DFT results

## alpha-Si3N4 (space group P31c), As on Si's site, on the 6c site with 4 N neighbours at a mean 1.74 Å, with the pure elements as reservoirs
rev-vdW-DF2 with HSE06 band edges results
remark: not checked against measurements
E_form (E_F at midgap): 5.55 eV
thermodynamically stable charge state at E_F = E_VBM + E_g/2: 1 e

## cubic STO, P_Ti, atoms exchanged with reservoirs of the pure elements
HSE results
remark: a hybrid suits this metal reservoir poorly; not checked against measurements
E_form (E_F at midgap): 3.60 eV
thermodynamically stable charge state at E_F = E_VBM + E_g/2: 1 e
charge-state +1 formation energy (E_F at the VB maximum): 1.93 eV

## α-Al2O3 (space group R-3c), Pb on Al's site, with the pure elements as reservoirs
r2SCAN with HSE06 band edges results
remark: not checked against measurements
E_form (E_F at midgap): 9.36 eV
thermodynamically stable charge state at E_F = E_VBM + E_g/2: 1 e

## 2H-tungsten diselenide, P_W, atoms exchanged with reservoirs of the pure elements
r2SCAN+rVV10 with HSE06 band edges results
remark: not checked against measurements
E_form (E_F at midgap): 4.08 eV
thermodynamically stable charge state at E_F = E_VBM + E_g/2: -1 e

## In3AlAs4 (space group P-43m), W on Al's site, an ordered alloy, with the pure elements as reservoirs
r2SCAN+rVV10 with HSE06 band edges results
remark: not checked against measurements
E_form (E_F at midgap): 3.29 eV
thermodynamically stable charge state at E_F = E_VBM + E_g/2: 1 e

## 4H-silicon carbide, Ru_i, atoms exchanged with reservoirs of the pure elements
HSE results
remark: a lower state may be missing; a hybrid suits this metal reservoir poorly; not checked against measurements
E_form (E_F at midgap): 6.71 eV
thermodynamically stable charge state at E_F = E_VBM + E_g/2: 2 e
charge-state +2 formation energy (E_F at the VB maximum): 3.57 eV
charge-state +1 formation energy (E_F at the VB maximum): 5.67 eV
charge-state -1 formation energy (E_F at the VB maximum): 10.06 eV
charge-state -2 formation energy (E_F at the VB maximum): 12.49 eV

## molybdenite (molybdenum disulphide) (space group P6_3/mmc, no. 194), Bi_S, atoms exchanged with reservoirs of the pure elements
HSE results
remark: not checked against measurements
E_form (E_F at midgap): 2.25 eV
thermodynamically stable charge state at E_F = E_VBM + E_g/2: -1 e
charge-state 0 formation energy (E_F at the VB maximum): 2.76 eV
charge-state -1 formation energy (E_F at the VB maximum): 2.97 eV

## zinc-blende cadmium sulphide, Si_i, atoms exchanged with reservoirs of the pure elements
rev-vdW-DF2 with HSE06 band edges results
remark: a lower state may be missing; the guest may have taken a host atom's site; not checked against measurements
E_form (E_F at midgap): 1.92 eV
thermodynamically stable charge state at E_F = E_VBM + E_g/2: 2 e